First-principles data

[HSE06 hybrid DFT] Sn_N in free-standing monolayer h-BN: most stable charge state for E_F at midgap = 0.00 e, highest stable charge state = 1 e, minimum stable charge state = -1 e
[dielectric-dependent range-separated hybrid r2SCAN] an adatom of Y on free-standing monolayer 2H-MoS2 (remark: a further charge may be stable): most stable charge state for E_F at midgap = 1 e, highest stable charge state = 2 e, minimum stable charge state = -1 e
[r2SCAN+rVV10] Fe on Hf's site in free-standing monolayer 1T-HfS2: most stable charge state for E_F at midgap = -1 e
[HSE06 hybrid DFT] SH on Se's site in free-standing monolayer 2H-MoSe2: most stable charge state for E_F at midgap = 1 e, highest stable charge state = 1 e, minimum stable charge state = 0.00 e
[HSE06 hybrid DFT] Pb substitutional at the Se site of freestanding single-layer 2H-WSe2: most stable charge state for E_F at midgap = 0.00 e, highest stable charge state = 1 e, minimum stable charge state = -1 e
[dielectric-dependent range-separated hybrid r2SCAN] a vacancy of Se beside a vacancy of Se in the same plane in free-standing monolayer SnSe (puckered): most stable charge state for E_F at midgap = 0.00 e, highest stable charge state = 2 e, minimum stable charge state = -2 e
[r2SCAN+rVV10] adatom of H on free-standing monolayer WS2 (2H) under 2% biaxial tension: most stable charge state for E_F at midgap = 1 e
[HSE06 hybrid DFT] O on Se's site in free-standing monolayer 1T-HfSe2: most stable charge state for E_F at midgap = 0.00 e, only stable charge state = 0.00 e
[dielectric-dependent range-separated hybrid r2SCAN] substitutional CH at the Se site in a freestanding InSe monolayer: most stable charge state for E_F at midgap = -1 e, highest stable charge state = 1 e, minimum stable charge state = -1 e
[HSE06 hybrid DFT] H on S's site in free-standing monolayer 1T-PtS2: most stable charge state for E_F at midgap = 0.00 e, highest stable charge state = 1 e, minimum stable charge state = -1 e
[rev-vdW-DF2] nickel adatom on free-standing single-layer phosphorene: most stable charge state for E_F at midgap = 0.00 e
[rev-vdW-DF2] in-plane V_S–V_S divacancy in free-standing monolayer 1T-SnS2: most stable charge state for E_F at midgap = 1 e